AgGaGeSe4 [I-4] | GGA-PBEsol | m<sub>h</sub>* (harmonic average over directions) 0.247 m_e | G<sub>H</sub> 19.85 GPa | Young's modulus E in the Hill approximation 50.33 GPa | elastic stiffness constant C<sub>11</sub> 51.18 GPa | elastic stiffness constant C<sub>12</sub> 22.93 GPa
Pb<sub>6</sub>SSe<sub>5</sub> [C2/m, no. 12] | TASK (remark: doubtful) | m<sub>h</sub>* (harmonic average over directions) 0.163 m_e
MgV<sub>2</sub>S<sub>6</sub> [C2/m, no. 12] | GGA-PBEsol | m<sub>h</sub>* (harmonic average over directions) 1.005 m_e | G<sub>H</sub> 15.60 GPa | Young's modulus E in the Hill approximation 40.02 GPa | Γ-point frequency of the computational cell's topmost phonon branch 536.1 cm⁻¹ | Poisson's ratio ν<sub>H</sub> in the Hill approximation 0.283 | longitudinal sound speed in the polycrystalline material 4.407 km s⁻¹
CsLi2N [P1] | GGA-PBEsol | m<sub>h</sub>* (harmonic average over directions) 1.355 m_e